Simulation summary

GaFe6Ge [P4/mmm]; r²SCAN; occupation n_4s per Ge atom 1.5; normalized first moment of the occupied Ge 4s projected density of states about E_F -10.14 eV; occupation n_4p per Ge atom 3.4; normalized first moment of the occupied Ge 4p projected density of states about E_F -4.64 eV
In3CoY4 [P4/mmm]; r²SCAN; Y 4d PDOS at E_F (states/eV/Y atom) 0.46; Co 3d PDOS at E_F (states/eV/Co atom) 0.13; In 5s PDOS at E_F (states/eV/In atom) 0.027; In 5p PDOS at E_F (states/eV/In atom) 0.21